Calculated properties

DD-r2SCANH with spin-orbit coupling run on RbP3O8 (P1, #1) finished: calculated electronic band gap = 10.35 eV
DFT-r2SCAN run on Ba3PBr3 (P21/m, #11) finished: calculated Eg (direct) = 1.77 eV